Formula	Symmetry	System	Method	ΔE<sub>f</sub> [eV]
W2S2SeTe	P3m1	neutral S vacancy (site 2 of 4), 36-atom cell, from the pure elements	rVV10	3.6